Simulation summary

CpMo(CO)2NO/O3 thermal ALD process for Mo on Mo(321), doses: 10 Pa for 2 s then 100 Pa for 10 s, with 5 s purges by a mean-field microkinetic model on r2SCAN+rVV10//rev-vdW-DF2 (worse than guessing on published processes) (remark: this model missed its lab check; every site acts as a step edge in the model; the model has no sink for the precursor's carbon, so any that stays limits growth; saturation is unsure, as dense layers rebuild the surface; no growth of Mo, with solid MoO2 favoured; that may be false, as this functional puts deposition too far uphill) -> net GPC (Mo, 100 °C) 0.00 atoms/nm²
thermal ALD cycle Mo(CO)6 → purge → SiH2I2 → purge for MoSi2 on Si-terminated MoSi2(112) of the tetragonal phase, doses: 10 Pa for 2 s then 100 Pa for 10 s, with 5 s purges by a mean-field microkinetic model on RPBE//rev-vdW-DF2 (worse than guessing on published processes) (remark: this model missed its lab check; the model has no sink for the precursor's carbon, so any that stays limits growth; saturation is unsure, as dense layers rebuild the surface; no growth of MoSi2; that may be false, as this functional puts deposition too far uphill) -> net GPC (Mo, 100 °C) 0.00 atoms/nm², net GPC (Si, 100 °C) 0.00 atoms/nm², net GPC (Mo, 200 °C) 0.00 atoms/nm², net GPC (Si, 200 °C) 0.00 atoms/nm², net GPC (Mo, 300 °C) 0.00 atoms/nm², net GPC (Si, 300 °C) 0.00 atoms/nm²
thermal ALD of Mo3Si on Si-terminated Mo3Si(110) from Mo((CH3)3CN)2(N(CH3)2)2, then SiH4, then H2, doses: 10 Pa for 2 s then 100 Pa for 10 s then 100 Pa for 10 s, with 5 s purges by a mean-field microkinetic model on optB88-vdW//rev-vdW-DF2 (worse than guessing on published processes) (remark: this model missed its lab check; growth from the precursor alone may be false; the model has no sink for the precursor's carbon, so any that stays limits growth; saturation is unsure, as dense layers rebuild the surface; unlimited, CVD-like growth from an endless supply of gas, off the film's composition, with solid Si3N4 favoured; the precursor alone deposits more if its residues can form a compound) -> net GPC (Mo, 400 °C) 23 atoms/nm², net GPC (Si, 400 °C) 46 atoms/nm²